First-principles data

TiMnZnGa (Pmmm) | Meep, on r²SCAN | wire-grid extinction ratio at 193 nm 19.9 dB | wire-grid transmittance at 193 nm 34 %
Dy$_{2}$CO (R$\bar{3}$m) | Meep, on r²SCAN | wire-grid extinction ratio at 193 nm 40.6 dB | wire-grid transmittance at 193 nm 26 %
orthorhombic dibismuth triselenide (Pnma) | Meep, on r²SCAN+rVV10 with the gap of HSE06 | wire-grid extinction ratio at 193 nm 8.2 dB | wire-grid transmittance at 193 nm 25 %
Sb$_{4}$Se$_{3}$ (R$\bar{3}$m) | Meep, on r²SCAN+rVV10 | wire-grid extinction ratio at 193 nm 6.5 dB | wire-grid transmittance at 193 nm 21 %
VHfO$_{4}$ (P2/c) | Meep, on r²SCAN+U with the gap of HSE06 | wire-grid extinction ratio at 193 nm 26.3 dB | wire-grid transmittance at 193 nm 25 %
Fe8Co3 (C2/m), gap: HSE06, wavelength: 193, period: 100, width: 30, height: 150 | Meep, on r²SCAN | wire-grid extinction ratio at 193 nm 6.7 dB | wire-grid transmittance at 193 nm 21 %
Ru$_{3}$Si (Fm$\bar{3}$m) | Meep, on r²SCAN | wire-grid extinction ratio at 193 nm 19.4 dB | wire-grid transmittance at 193 nm 30 %
GeSb$_{4}$S$_{7}$ (P$\bar{3}$m1), gap: HSE06, wavelength: 193, period: 100, width: 30, height: 150 | Meep, on r²SCAN+rVV10 with the gap of HSE06 | wire-grid extinction ratio at 193 nm 11.4 dB | wire-grid transmittance at 193 nm 25 %
Zn$_{4}$SrGe$_{2}$ (Cmmm) | Meep, on r²SCAN | wire-grid extinction ratio at 193 nm 5.5 dB | wire-grid transmittance at 193 nm 27 %
MgAg$_{2}$SiSe$_{4}$ (I$\bar{4}$2m) | Meep, on r²SCAN+rVV10 with the gap of HSE06 | wire-grid extinction ratio at 193 nm 35.5 dB | wire-grid transmittance at 193 nm 25 %
BiZr$_{3}$Te (P4/nmm), gap: HSE06, wavelength: 193, period: 100, width: 30, height: 150 | Meep, on r²SCAN+rVV10 | wire-grid extinction ratio at 193 nm 17.5 dB | wire-grid transmittance at 193 nm 30 %
Ba2NbO4 (I4/mmm) | Meep, on r²SCAN | wire-grid extinction ratio at 193 nm 20.8 dB | wire-grid transmittance at 193 nm 36 %